Computed values

Formula & Symmetry & Functional & Surface energy [J/m2] \\
\hline
C20 Fe1 Ta1 Ti18(001) surface & I4/m & DFT-r2SCAN & 1.7 \\
Ag2 As1 Cu1 S4(100) surface & I-42m & r2SCAN+rVV10 & 0.5 \\